Relaxed structures from a DFT study of the reaction Zn(C2H5)2(g) → ZnC2H5* + C2H5* (dissociative adsorption; ZnC2H5 goes to the N atom and C2H5 to the In atom) at two bonded surface atoms (bare In and bare N) on clean InN(10-10)

They can include metastable forms and reference structures, such as a clean host or a free molecule. Learned potentials proposed many of the starting structures, and made any amorphous part.

A slab (C4H26In48N48Zn), relaxed in r2SCAN+rVV10 with the first 48 atoms held:
127
Lattice="14.1508 0 0 0 11.4112 0 0 0 27.5" pbc="T T F"
H 0 5.147 6
H 3.538 5.147 6
H 7.075 5.147 6
H 10.613 5.147 6
H 0 10.852 6
H 3.538 10.852 6
H 7.075 10.852 6
H 10.613 10.852 6
H 0 2.487 6.701
H 3.538 2.487 6.701
H 7.075 2.487 6.701
H 10.613 2.487 6.701
H 0 8.193 6.701
H 3.538 8.193 6.701
H 7.075 8.193 6.701
H 10.613 8.193 6.701
In 0 0 7.658
In 3.538 0 7.658
In 7.075 0 7.658
In 10.613 0 7.658
N 0 2.165 7.658
N 3.538 2.165 7.658
N 7.075 2.165 7.658
N 10.613 2.165 7.658
In 0 5.706 7.658
In 3.538 5.706 7.658
In 7.075 5.706 7.658
In 10.613 5.706 7.658
N 0 7.87 7.658
N 3.538 7.87 7.658
N 7.075 7.87 7.658
N 10.613 7.87 7.658
In 1.769 2.853 8.68
In 5.307 2.853 8.68
In 8.844 2.853 8.68
In 12.382 2.853 8.68
N 1.769 5.018 8.68
N 5.307 5.018 8.68
N 8.844 5.018 8.68
N 12.382 5.018 8.68
In 1.769 8.558 8.68
In 5.307 8.558 8.68
In 8.844 8.558 8.68
In 12.382 8.558 8.68
N 1.769 10.723 8.68
N 5.307 10.723 8.68
N 8.844 10.723 8.68
N 12.382 10.723 8.68
N 1.769 2.13 10.704
N 5.306 2.13 10.702
N 8.844 2.13 10.704
N 12.38 2.132 10.706
In 1.763 5.662 10.731
In 5.305 5.661 10.725
In 8.852 5.662 10.729
In 12.382 5.655 10.741
N 1.778 7.841 10.707
N 5.306 7.837 10.702
N 8.837 7.841 10.707
N 12.383 7.835 10.704
In 1.769 11.36 10.737
In 5.306 11.362 10.735
In 8.845 11.361 10.737
In 12.382 11.361 10.738
In 0.001 2.846 11.697
In 3.541 2.833 11.704
In 7.073 2.831 11.704
In 10.61 2.846 11.7
N 3.536 4.988 11.743
N 7.077 4.986 11.735
In 0.004 8.55 11.697
In 3.551 8.56 11.715
In 7.063 8.563 11.711
In 10.611 8.551 11.696
N 0.002 5.001 11.775
N 10.611 5 11.774
N 0 10.704 11.768
N 3.539 10.712 11.767
N 7.075 10.714 11.767
N 10.614 10.705 11.769
N 0.002 2.118 13.783
N 3.534 2.104 13.787
N 7.081 2.105 13.785
N 10.606 2.12 13.787
In 3.518 5.686 13.815
In 7.098 5.687 13.801
N 0 7.819 13.783
N 3.554 7.837 13.787
N 7.061 7.838 13.78
N 10.616 7.819 13.78
In 0.003 5.665 13.895
In 10.609 5.666 13.893
In 3.55 11.35 13.889
In 0.004 11.372 13.883
In 7.065 11.351 13.89
In 10.609 11.373 13.885
In 1.772 2.999 14.548
In 12.38 2.996 14.548
In 1.774 8.702 14.544
In 8.842 8.701 14.541
In 12.383 8.71 14.544
In 5.309 2.913 14.602
In 8.837 3 14.562
N 5.309 4.988 14.701
In 5.31 8.667 14.714
N 1.79 5.024 14.83
N 8.821 5.03 14.825
N 12.381 5.016 14.832
N 1.769 10.722 14.826
N 8.844 10.72 14.827
N 12.382 10.731 14.822
N 5.307 10.722 14.854
H 6.269 7.298 16.446
H 4.45 7.269 16.477
Zn 5.402 5.06 16.723
H 5.156 2.304 16.809
H 7.702 2.922 17.003
C 5.374 7.041 17.045
C 5.557 3.158 17.409
C 6.985 2.795 17.827
H 7.083 1.764 18.177
H 4.89 3.104 18.277
H 5.363 8.845 18.309
C 5.386 7.754 18.391
H 7.339 3.458 18.619
H 4.526 7.453 18.991
H 6.28 7.487 18.957

A slab (C4H26In48N48Zn), relaxed in r2SCAN+rVV10 with the first 48 atoms held:
127
Lattice="14.1508 0 0 0 11.4112 0 0 0 27.5" pbc="T T F"
H 0 5.147 6
H 3.538 5.147 6
H 7.075 5.147 6
H 10.613 5.147 6
H 0 10.852 6
H 3.538 10.852 6
H 7.075 10.852 6
H 10.613 10.852 6
H 0 2.487 6.701
H 3.538 2.487 6.701
H 7.075 2.487 6.701
H 10.613 2.487 6.701
H 0 8.193 6.701
H 3.538 8.193 6.701
H 7.075 8.193 6.701
H 10.613 8.193 6.701
In 0 0 7.658
In 3.538 0 7.658
In 7.075 0 7.658
In 10.613 0 7.658
N 0 2.165 7.658
N 3.538 2.165 7.658
N 7.075 2.165 7.658
N 10.613 2.165 7.658
In 0 5.706 7.658
In 3.538 5.706 7.658
In 7.075 5.706 7.658
In 10.613 5.706 7.658
N 0 7.87 7.658
N 3.538 7.87 7.658
N 7.075 7.87 7.658
N 10.613 7.87 7.658
In 1.769 2.853 8.68
In 5.307 2.853 8.68
In 8.844 2.853 8.68
In 12.382 2.853 8.68
N 1.769 5.018 8.68
N 5.307 5.018 8.68
N 8.844 5.018 8.68
N 12.382 5.018 8.68
In 1.769 8.558 8.68
In 5.307 8.558 8.68
In 8.844 8.558 8.68
In 12.382 8.558 8.68
N 1.769 10.723 8.68
N 5.307 10.723 8.68
N 8.844 10.723 8.68
N 12.382 10.723 8.68
N 1.781 2.14 10.71
N 5.309 2.124 10.69
N 8.832 2.14 10.706
N 12.38 2.135 10.709
In 1.758 5.653 10.727
In 5.312 5.668 10.716
In 8.848 5.651 10.735
In 12.381 5.652 10.744
N 1.769 7.833 10.704
N 5.305 7.844 10.704
N 8.846 7.831 10.703
N 12.385 7.833 10.706
In 1.767 11.371 10.735
In 5.309 11.361 10.734
In 8.845 11.372 10.735
In 12.382 11.364 10.738
In 0.006 2.843 11.7
In 3.57 2.819 11.732
In 7.049 2.835 11.729
In 10.602 2.842 11.705
N 3.546 4.979 11.718
In 0.002 8.551 11.703
In 3.533 8.567 11.692
In 7.08 8.556 11.692
In 10.614 8.551 11.698
N 0.004 5 11.782
N 7.064 4.996 11.751
N 10.61 4.998 11.778
N 0.001 10.706 11.768
N 3.536 10.716 11.768
N 7.078 10.705 11.764
N 10.612 10.705 11.768
N 0.004 2.12 13.788
N 10.606 2.119 13.794
N 3.581 2.157 13.804
N 7.035 2.158 13.776
In 3.506 5.636 13.762
In 7.097 5.637 13.827
N 0.011 7.821 13.79
N 3.542 7.799 13.765
N 7.073 7.798 13.774
N 10.609 7.818 13.784
In 7.074 0.001 13.867
In 0.008 5.665 13.902
In 10.602 5.659 13.899
In 0.004 11.372 13.885
In 3.535 11.407 13.881
In 10.611 11.374 13.885
In 1.788 2.989 14.545
In 12.379 2.999 14.548
In 5.307 8.719 14.509
In 8.835 8.712 14.535
In 12.383 8.702 14.544
In 8.814 2.973 14.566
In 1.788 8.704 14.556
N 1.799 5.021 14.838
N 5.292 4.976 14.788
N 8.827 5.008 14.841
N 12.383 5.021 14.832
N 1.776 10.727 14.822
N 5.308 10.727 14.8
N 8.833 10.73 14.817
N 12.382 10.722 14.822
In 5.312 2.783 14.979
Zn 5.02 5.838 16.384
H 7.594 1.229 16.709
C 5.648 2.163 17.047
H 3.754 8.725 17.009
H 2.562 7.412 17.118
H 5.133 1.211 17.193
H 7.686 2.954 17.156
C 7.141 2.014 17.328
C 3.408 7.889 17.63
H 5.196 2.897 17.72
C 4.527 6.88 17.92
H 5.399 7.384 18.347
H 7.344 1.734 18.367
H 3.014 8.337 18.546
H 4.189 6.16 18.674

A slab (C4H26In48N48Zn), relaxed in r2SCAN+rVV10 with the first 48 atoms held:
127
Lattice="14.1508 0 0 0 11.4112 0 0 0 27.5" pbc="T T F"
H 0 5.147 6
H 3.538 5.147 6
H 7.075 5.147 6
H 10.613 5.147 6
H 0 10.852 6
H 3.538 10.852 6
H 7.075 10.852 6
H 10.613 10.852 6
H 0 2.487 6.701
H 3.538 2.487 6.701
H 7.075 2.487 6.701
H 10.613 2.487 6.701
H 0 8.193 6.701
H 3.538 8.193 6.701
H 7.075 8.193 6.701
H 10.613 8.193 6.701
In 0 0 7.658
In 3.538 0 7.658
In 7.075 0 7.658
In 10.613 0 7.658
N 0 2.165 7.658
N 3.538 2.165 7.658
N 7.075 2.165 7.658
N 10.613 2.165 7.658
In 0 5.706 7.658
In 3.538 5.706 7.658
In 7.075 5.706 7.658
In 10.613 5.706 7.658
N 0 7.87 7.658
N 3.538 7.87 7.658
N 7.075 7.87 7.658
N 10.613 7.87 7.658
In 1.769 2.853 8.68
In 5.307 2.853 8.68
In 8.844 2.853 8.68
In 12.382 2.853 8.68
N 1.769 5.018 8.68
N 5.307 5.018 8.68
N 8.844 5.018 8.68
N 12.382 5.018 8.68
In 1.769 8.558 8.68
In 5.307 8.558 8.68
In 8.844 8.558 8.68
In 12.382 8.558 8.68
N 1.769 10.723 8.68
N 5.307 10.723 8.68
N 8.844 10.723 8.68
N 12.382 10.723 8.68
N 1.757 2.127 10.696
N 5.304 2.132 10.702
N 8.858 2.126 10.695
N 12.381 2.13 10.704
In 1.774 5.669 10.741
In 5.304 5.67 10.726
In 8.845 5.67 10.735
In 12.382 5.657 10.745
N 1.788 7.842 10.713
N 5.305 7.836 10.697
N 8.828 7.842 10.709
N 12.38 7.835 10.707
In 1.762 11.352 10.732
In 5.304 11.356 10.732
In 8.853 11.353 10.731
In 12.381 11.357 10.738
In 3.523 2.847 11.668
In 7.089 2.838 11.665
In 10.616 2.848 11.697
In 14.147 2.848 11.695
In 0.008 8.545 11.699
In 10.603 8.544 11.703
In 7.046 8.555 11.739
N 3.53 10.699 11.735
N 7.082 10.706 11.732
N 0.008 5.002 11.781
N 3.554 5.001 11.794
N 7.063 4.991 11.769
N 10.605 5.002 11.784
In 3.57 8.547 11.75
N 10.616 10.699 11.768
N 14.147 10.7 11.765
N 3.491 2.1 13.739
N 7.121 2.096 13.738
N 10.61 2.113 13.781
N 14.148 2.114 13.778
In 7.104 5.716 13.827
N 0 7.82 13.789
N 3.592 7.849 13.82
N 10.607 7.819 13.794
N 7.022 7.85 13.792
In 3.542 11.327 13.845
In 7.072 11.324 13.845
In 0.002 5.67 13.902
In 3.519 5.711 13.874
In 10.608 5.67 13.906
In 0.002 11.364 13.88
In 10.602 11.362 13.884
In 5.306 2.815 14.455
In 1.756 3.004 14.541
In 8.851 3.007 14.541
In 12.38 2.99 14.548
In 1.79 8.693 14.544
In 12.379 8.711 14.547
In 8.812 8.683 14.554
N 5.322 4.907 14.829
N 12.381 5.009 14.836
N 1.768 10.718 14.81
N 8.84 10.71 14.818
N 12.379 10.732 14.823
N 5.305 10.771 14.77
N 1.788 5.023 14.859
N 8.814 5.028 14.857
In 5.31 8.673 14.974
Zn 5.528 4.93 16.672
H 7.461 6.901 16.764
C 5.537 7.944 17.029
H 4.902 7.066 17.211
H 7.593 8.594 17.257
C 6.998 7.681 17.385
H 5.128 8.73 17.668
H 7.135 7.368 18.426
C 5.767 4.561 18.543
H 5.658 3.479 18.676
H 6.811 4.79 18.78
H 3.773 5.085 19.261
H 4.944 6.386 19.416
C 4.819 5.304 19.485
H 4.994 5.021 20.527
